First-principles data

With HSE06-D3(BJ)//r2SCAN+rVV10 with a CCSD(T) cluster correction, we obtain for the etch step (*O)SiF3 + H2O(g) → *OH + SiF3(OH)(g) (H2O breaking the last Si-O back bond; once the site has reacted with 1 HF) on α-quartz SiO2(0001) with 9.7 F per nm² (1.44 nm² cell) (remark: not checked against measurements) an adsorption energy ΔE_ads of the unreacted species (more negative = more strongly bound) of -0.27 eV, a reaction energy from separated reactants to separated products of 0.25 eV, a final-state energy relative to the separated reactants (products still adsorbed) of -0.26 eV and an E_des of the gaseous product of 0.51 eV.